Simulation summary

At the DFT (LDA) level, Cu4 S4 Zr1 in No. 121 shows an E_form of -0.7 eV/atom.
According to DFT-HSE06, RhAg2Zn4 in I4/mmm (remark: doubtful: it includes the strain energy of another functional's geometry) has an E_form of -0.2 eV/atom.
At the DFT-r2SCAN level, Ca2CdSi in Fm-3m shows an E_form of -0.4 eV/atom.
According to DFT (LDA), CaPt3Ga4 in P4/mmm has an E_form of -0.7 eV/atom.
According to r²SCAN+rVV10, Co5 Ir1 Nb2 in No. 38 has an E_form of -0.1 eV/atom.
At the DFT-HSE06 level, Cs1 Cu1 F5 in No. 71 shows an E_form of -1.6 eV/atom.
According to DFT-PBEsol, HfZrMg10 in C2/m has an E_form of 0.1 eV/atom.
According to rev-vdW-DF2, Re1 S1 Se3 W1 in No. 31 has an E_form of -0.4 eV/atom.
According to RPA@r²SCAN, Hf2 Mn1 Rh1 in No. 123 has an E_form of -0.6 eV/atom.
According to DFT-PBEsol, Sr2HfS4 in I4/mmm has an E_form of -1.9 eV/atom.
According to MACE-MPA-0 (machine-learned potential), Ta1 Zn3 in No. 187 has an E_form of 0.1 eV/atom.
According to rSCAN, Al1 In2 N1 Sb2 in No. 156 has an E_form of 0.0 eV/atom.